Calculated properties

compound & space group & case & theory & remark & density of states N(E) averaged over approximately E_F ± 0.2 eV [states/eV per atom] \\
\hline
Sc2Ni2Zn & - & (010) surface slab, ~8 Å thick, indexed on the ordered crystal's axes, outermost Ni replaced by Co & optPBE-vdW & - & 0.796 \\
MgGa2Al2 & I4/mmm, no. 139 & (100)-oriented surface, 10.3 Å thin film & rMS-RPBEl & doubtful & 0.380 \\
SrPtZn & - & (10-10) surface slab, ~12 Å thick, indexed on the ordered crystal's axes, outermost Sr replaced by Ba & DFT-PBEsol & - & 0.263 \\
Ag5Al3 & C2/m, no. 12 & - & TM & - & 0.257 \\